DFT results

Calculations on F incorporated on the Te sublattice (F_Te) in Mg₄SSe₂Te [P-4m2] with r²SCAN+rVV10 with HSE06 band edges yield a zero phonon line (hole capture at charge 0) of 1.73 eV, a relaxation energy (hole capture at charge 0) of 1.21 eV, a mean phonon energy (hole capture at charge 0) of 24 meV, a lower bound on the Huang Rhys factor (hole capture at charge 0) of 50.0 and a classical barrier to nonradiative capture (hole capture at charge 0) of 0.06 eV.
With r²SCAN with HSE06 band edges, we obtain for Pr incorporated on the Sr sublattice (Pr_Sr) in Al₂P₄Sr₃ [C2/c] (site 4e at 0 0.1 0.25) (remark: further charges may be stable) a zero phonon line (hole capture at charge 0) of 1.66 eV, a relaxation energy (hole capture at charge 0) of 0.17 eV, an emission peak if radiative (hole capture at charge 0) of 1.50 eV and an emission width at 300 K (hole capture at charge 0) of 0.22 eV.
Calculations on La on the In site (La_In) in InLaS₃ [Pnma] with r²SCAN with HSE06 band edges yield a zero phonon line (electron capture at charge +1) of 1.53 eV, a relaxation energy (electron capture at charge +1) of 0.75 eV, a mean phonon energy (electron capture at charge +1) of 24 meV, a lower bound on the Huang Rhys factor (electron capture at charge +1) of 32.1, a classical barrier to nonradiative capture (electron capture at charge +1) of 0.20 eV and an emission peak if radiative (electron capture at charge +1) of 0.78 eV.
With HSE06, we obtain for S on P's site in β-ZnP2 [P21/c] (site 4e at 0.38 0.57 0.72) a zero phonon line (electron capture at charge +1) of 0.75 eV, a relaxation energy (electron capture at charge +1) of 0.32 eV, a mean phonon energy (electron capture at charge +1) of 26 meV, a lower bound on the Huang Rhys factor (electron capture at charge +1) of 12.2, a classical barrier to nonradiative capture (electron capture at charge +1) of 0.14 eV and an emission peak if radiative (electron capture at charge +1) of 0.43 eV.